RPBE//rev-vdW-DF2 gives N2O* → N2* + O* on Mo(110) precovered with 4.5 N(CH3)2/nm² (1.12 nm² surface supercell) (remark: an adsorbed state may be short-lived; it may split as it lands; the barrier may be far too high, as the path may not begin at the reactant's lowest pose; the barrier may be far too high, as the top wasn't joined to the reactant; no saddle, as the path falls straight to the products) a ΔE_max of the proposed path vs. adsorbed reactant of 0.44 eV.